Computed values

Ag (space group #225), vacant Ag lattice site at the 1/2⟨110⟩ pure edge dislocation, b = 1/2⟨110⟩, ξ ∥ ⟨112⟩, (111) glide plane, defect repeated periodically every 9.9 Å along the line by PBEsol -> distance of the lowest-energy site from the dislocation core centre 5.5 Å